Computed values

Calculations on a (100)-oriented SrCuNiP2 surface (I-4m2, No. 119) (t_film = 12.0 Å) with r2SCAN meta-GGA yield a mean distance to the nearest neighbour of 2.435 Å, a distance between the film's outermost nuclei of 10.29 Å and a shortest distance between two atoms of 2.204 Å.

With DFT (PBEsol), we obtain for YSc2InN4 (C2/m) a hole mass (harmonic mean over directions) of 0.541 m_e, a shear modulus (Hill average) of 122.4 GPa, a Young's modulus (Hill average) of 302.3 GPa, a Poisson's ratio (Hill average) of 0.235, a longitudinal speed of sound in a polycrystal of 7.744 km/s and a transverse speed of sound in a polycrystal of 4.559 km/s.

With optB88-vdW, we obtain for LaNi8P2 (C2/m, No. 12) a density of states within about 0.4 eV of the Fermi level of 0.780 states/eV per atom.

With r2SCAN meta-GGA, we obtain for V(B)^0 (9-fold site) in Mn5B3 (Fmmm, No. 69) (32-site supercell) a largest shift of a host atom of 0.067 Å.